r²SCAN+rVV10 gives trigonal BaMg2Bi2(0001) covered by cubic LiGa(111) (remark: this method failed a lab check: work of separation) a work of separation of 0.83 J/m².
r²SCAN+rVV10 gives tetragonal Nb21S8(100) covered by hexagonal Zr(0001) a work of separation of 3.61 J/m², a shortest distance across of 2.60 Å and a contact potential of 0.43 eV.